compound	case	method	remark	harmonic vibrational frequency (intensity-weighted average) [cm⁻¹]
low-cristobalite SiO₂(101) (single-silanol coverage: 4.9 nm⁻²)	band of the torsion of OH bonded to Si (2 modes per cell) at the reacting site before the step Hf-O-H* + ZrCl4 → Hf-O-ZrCl3* + HCl (earlier: HfCl4 binds at O-H and loses Cl as HCl, then H2O replaces the grafted group's Cl with OH, releasing HCl (three times)), 1.6 nm² supercell	PBEsol	such values missed their lab check in r2SCAN+rVV10	850